Computed values

Task: estimate the r2SCAN meta-GGA result for Lu6Ta3C8 in P-31m, no. 162 (remark: the magnetic order is undecided).
Answer: largest atomic moment 0.04 μB, magnetisation 0.04 T and size of the spin polarisation at Fermi level 11 %

Q: What does HSE06 hybrid DFT give for NaGdGe28Se6S24 in P-1?
A: The calculated least direct gap is 1.71 eV.

Task: estimate the r2SCAN meta-GGA result for Zr7Sn16TcO47F in Cm, no. 8.
Answer: formation energy -2.30 eV per atom

Task: estimate the G0W0 with spin-orbit coupling result for CuAu-ordered GaAlAs2.
Answer: calculated band gap 1.99 eV